DFT results

When the reaction Mo(PhEt)2 → C16H19Mo* + H* (by C-H scission; Mo(PhEt)2 = bis(ethylbenzene)molybdenum) on clean (110) surface of tungsten (A = 1.13 nm², P = 10 Pa) is calculated with transition-state theory on r2SCAN+rVV10 (remark: this method missed its lab check on sticking probabilities; a lower, reacted state exists; crowded by its periodic images), the log10(k_rev/s⁻¹) at 250 °C is 3.9.

We ran r2SCAN on an O atom (bonded to 1 In, 1 Ga and 1 Zn; 3.56 Å from the defect) at interstitial H (charge +1; as a hydroxyl; nearest metals Ga at 2.4 Å, Ga at 2.5 Å, In at 2.7 Å, Ga at 2.8 Å and In at 3.5 Å) in low-density a-InGaZnO4 model with ρ = 5.53 g·cm⁻³ (remark: such values missed their lab check; a learned potential made the glass) and found that its C_Q(¹⁷O) is 5.24 MHz and its EFG asymmetry parameter η is 0.49.